Computed values

crystal, space group, case, functional, DOS within ~0.4 eV of EF [states/eV per atom]
LaNi4Ga6, P-6m2, -, HSE06, 0.324
ScPd6Sb, P4/mmm, "neutral Sb antisite on the Sc site (Sb_Sc), 32-atom cell", PBEsol, 0.406